First-principles data

Calculations on monoclinic potassium lead hafnium telluride (K₂PbHfTe₄) in P2/m with r2SCAN+rVV10 yield an energy offset between the first and second valence bands of 0.23 eV.